First-principles data

Task: estimate the PBEsol result for a neutral Sb monovacancy (VSb) (site 3 of 3) in InGa₅P₃Sb₃ (No. 1) (24-atom supercell, referenced to the pure elements).
Answer: energy of formation 2.25 eV

Q: What does HSE06 give for a neutral S vacancy in a sheet of HfZrS2Te2 (36-atom cell, from the pure elements) (remark: doubtful: it includes the strain energy of another functional's geometry)?
A: The energy of formation is 3.01 eV.

Task: estimate the mBEEF result for a neutral Mg monovacancy (VMg) (site 2 of 2) in ordered MgSn₀.₅Si₀.₅N₂ (No. 4) (32-atom supercell, referenced to the pure elements) (remark: doubtful: it includes the strain energy of another functional's geometry).
Answer: energy of formation 6.54 eV

Q: What does PBEsol give for a neutral O interstitial defect (Oᵢ) in tantalum vanadium nitride Ta₄VN₅ (No. 187) (40-atom supercell, referenced to the pure elements)?
A: The energy of formation is 4.56 eV.

Task: estimate the PBEsol result for a neutral Fe vacancy (site 2 of 2) in Fe6AlGe (P-6m2) (24-atom cell, from the pure elements).
Answer: energy of formation 1.46 eV

Task: estimate the WC result for a neutral Pt vacancy in PtSTe (P21/m) (24-atom cell, from the pure elements).
Answer: energy of formation 1.96 eV

Task: estimate the LAK result for a neutral Pb vacancy (next to 2 S and 4 Se) in Pb7S3Se4 (C2/m) (28-atom cell, from the pure elements) (remark: doubtful: it includes the strain energy of another functional's geometry).
Answer: energy of formation 2.57 eV

Task: estimate the HSE06 result for neutral antisite Ta on the Mo sublattice (TaMo) in tantalum niobium molybdenum carbide TaNb₆MoC₄ (No. 156) (48-atom supercell, referenced to the pure elements) (remark: doubtful: it includes the strain energy of another functional's geometry).
Answer: energy of formation -0.88 eV

Task: estimate the HSE06 result for a neutral Co interstitial (Coᵢ) in intermetallic LaCoNi (No. 187) (24-atom supercell, referenced to the pure elements) (remark: doubtful: it includes the strain energy of another functional's geometry).
Answer: energy of formation -3.80 eV

Q: What does r2SCAN give for a neutral Ta monovacancy (VTa) (site 2 of 2) in hafnium tantalum niobium carbide HfTa₂Nb₃C₆ (No. 156) (48-atom supercell, referenced to the pure elements) (remark: doubtful)?
A: The energy of formation is 4.52 eV.

Q: What does LDA give for neutral antisite As on the Zn sublattice (AsZn) in lanthanum gold zinc arsenide LaAuZnAs₂ (No. 156) (45-atom supercell, referenced to the pure elements) (remark: doubtful: it includes the strain energy of another functional's geometry)?
A: The energy of formation is 1.29 eV.

Q: What does N12 give for a neutral H interstitial in In3GaN2As2 (Cm) (48-atom cell, from the pure elements) (remark: doubtful: it includes the strain energy of another functional's geometry)?
A: The energy of formation is -0.14 eV.

Task: estimate the r2SCAN+D3(BJ) result for a neutral H interstitial defect (Hᵢ) in AlSCl (No. 11) (48-atom supercell, referenced to the pure elements).
Answer: energy of formation 2.17 eV

Task: estimate the r2SCAN+SOC result for neutral antisite vanadium on the P sublattice (9-fold site) in hafnium vanadium phosphide HfV₆P₄ (No. 187) (33-atom supercell, referenced to the pure elements) (remark: doubtful: it includes the strain energy of another functional's geometry).
Answer: energy of formation 4.46 eV

Q: What does r2SCAN give for a neutral O vacancy (next to 1 Ge, 1 Hf and 1 Si) in HfGeSi2O8 (Immm) (36-atom cell, from the pure elements)?
A: The energy of formation is 4.62 eV.

Task: estimate the PBEsol result for a neutral Se vacancy (site 1 of 2) in MgCdSe2 (Pmc21) (32-atom cell, from the pure elements).
Answer: energy of formation 3.07 eV

Q: What does PBEsol give for a neutral As-on-Ga antisite (site 4 of 4) in In3Ga4P6As (Cm) (28-atom cell, from the pure elements)?
A: The energy of formation is 2.26 eV.

Q: What does r2SCAN give for a neutral S monovacancy (VS) in Ti₇As₂S₂ (No. 44) (33-atom supercell, referenced to the pure elements)?
A: The energy of formation is 4.73 eV.

Task: estimate the PET-OMat-S (machine-learned potential) result for a neutral Sn interstitial (Snᵢ) in ordered Sn₀.₅Ge₀.₅O (No. 129) (32-atom supercell, referenced to the pure elements) (remark: doubtful: it includes the strain energy of another functional's geometry).
Answer: energy of formation 5.11 eV

Q: What does rVV10 give for a neutral Se monovacancy (VSe) (next to 6 Sr) in strontium bismuth selenide Sr₃Bi₂Se₆ (No. 166) (33-atom supercell, referenced to the pure elements)?
A: The energy of formation is 4.55 eV.

Task: estimate the r2SCAN+D4 result for a neutral Cl monovacancy (VCl) in CsRbHOCl (No. 8) (30-atom supercell, referenced to the pure elements).
Answer: energy of formation 4.86 eV

Task: estimate the rev-vdW-DF2 result for a neutral Se vacancy (site 1 of 7) in W2Mo2SSe7 (P3m1) (36-atom cell, from the pure elements).
Answer: energy of formation 2.97 eV

Q: What does LDA give for a neutral Pb interstitial (Pbᵢ) in sodium gold lead telluride NaAuPbTe₂ (No. 2) (30-atom supercell, referenced to the pure elements) (remark: doubtful: it includes the strain energy of another functional's geometry)?
A: The energy of formation is 0.86 eV.

Q: What does MACE-MPA-0 (machine-learned potential) give for a neutral Ni-on-Al antisite in NbCo3Ni3Al (Amm2) (32-atom cell, from the pure elements)?
A: The energy of formation is 1.66 eV.

Task: estimate the r2SCAN+rVV10 result for a neutral Si vacancy (site 2 of 5) in Ge2Si9C (Cm) (48-atom cell, from the pure elements) (remark: doubtful).
Answer: energy of formation 2.52 eV

Q: What does r2SCAN+D3(BJ)+SOC give for a neutral I-on-Br antisite in Au2BrI (Cmme) (32-atom cell, from the pure elements) (remark: doubtful: it includes the strain energy of another functional's geometry)?
A: The energy of formation is 0.07 eV.

Task: estimate the PBEsol result for a neutral B monovacancy (VB) in barium palladium boride BaPd₄B (No. 62) (24-atom supercell, referenced to the pure elements).
Answer: energy of formation 1.58 eV

Task: estimate the HSE06 result for neutral antisite Zn on the Sc sublattice (ZnSc) in intermetallic ScPt₂Zn (No. 139) (32-atom supercell, referenced to the pure elements) (remark: doubtful: it includes the strain energy of another functional's geometry).
Answer: energy of formation 1.76 eV

Q: What does LDA give for neutral antisite Pd on the Te sublattice (PdTe) in a sheet of PtPd₂Te₃Se₃ (36-atom supercell, referenced to the pure elements) (remark: doubtful: it includes the strain energy of another functional's geometry)?
A: The energy of formation is 1.59 eV.

Task: estimate the MACE-MPA-0 (machine-learned potential) result for a neutral Si monovacancy (VSi) (site 3 of 4) in Ge₂Si₅C (No. 38) (32-atom supercell, referenced to the pure elements).
Answer: energy of formation 1.20 eV

Q: What does r2SCAN give for a neutral P monovacancy (VP) (site 2 of 2) in KP₂BiS₆ (No. 4) (40-atom supercell, referenced to the pure elements)?
A: The energy of formation is 2.46 eV.

Q: What does HSE06 give for a neutral N vacancy (next to 6 Ta) in Ta2WCN2 (P3m1) (24-atom cell, from the pure elements) (remark: doubtful: it includes the strain energy of another functional's geometry)?
A: The energy of formation is 4.96 eV.